r²SCAN run on Sn4Cu2Ni (space group C2/m, no. 12), -1% uniaxial deformation along [001] (remark: without LO-TO splitting) finished: highest optical phonon frequency at Γ = 233 cm⁻¹
PBEsol run on ordered Mo0.5W0.5V2 (space group F-43m, no. 216) (remark: without LO-TO splitting) finished: highest optical phonon frequency at Γ = 454 cm⁻¹
PET-MAD-S 1.6 (machine-learned potential) run on PdCu4La (space group F-43m, no. 216) (remark: without LO-TO splitting) finished: highest optical phonon frequency at Γ = 260 cm⁻¹
MACE-MPA-0 (machine-learned potential) run on AlB2-type ZrB2, -0.5% (10-10) biaxial strain (remark: without LO-TO splitting) finished: highest optical phonon frequency at Γ = 726 cm⁻¹